Calculations on a Ga atom (bonded to 4 O at 1.80 to 1.90 Å) (the higher in coupling of 2 such) in InGaZnO4 (amorphous, quench rate = 270 K/ps) (quenched structure 7, no defects) with r²SCAN (remark: such values missed their lab check; a learned potential made the glass) yield a ⁷¹Ga C_Q of -16.6 MHz and a quadrupolar asymmetry of 0.75.
Calculations on a Ga atom (bonded to 5 O; 3.13 Å from the defect) at interstitial H (charge -1; as a hydroxyl; nearest metals Zn at 2.4 Å, Zn at 2.5 Å, Zn at 2.8 Å, In at 2.9 Å and Ga at 2.9 Å) in amorphous indium gallium zinc oxide with an atomic ratio of In:Ga:Zn = 1:3:2 with r²SCAN (remark: such values missed their lab check; a learned potential made the glass; metals trap two of the electrons, and in HSE06 such forms are almost never as stable as charge +1; the sign means little, as η is near 1) yield a ⁷¹Ga C_Q of -14.6 MHz and a quadrupolar asymmetry of 0.99.
With r²SCAN, we obtain for a Ga atom (bonded to 4 O; 3.50 Å from the defect) at an O vacancy (charge +2; the missing O was bonded to 3 Ga; nearest metals Ga at 2.3 Å, Ga at 2.4 Å, Ga at 2.7 Å, Ga at 3.0 Å and Ga at 3.3 Å) in am-Ga2O3 (remark: such values missed their lab check; a learned potential made the glass) a ⁷¹Ga C_Q of 32.0 MHz and a quadrupolar asymmetry of 0.16.